DFT results

BEEF-vdW run on Zn2HgS3 in Fdd2 finished: calculated bandgap = 1.17 eV
PBEsol run on Co3Ir in P-6m2 finished: calculated bandgap = 0.00 eV